Simulation summary

Within RS-DDH, a neutral missing O atom (V_O) (site 2 of 8) in Cd4Sn5GeO16 (P-1) (52-atom simulation cell) is found to have a theoretical largest gap near EF of 3.094 eV and a theoretical HOMO-LUMO energy gap ΔEHL of 3.094 eV.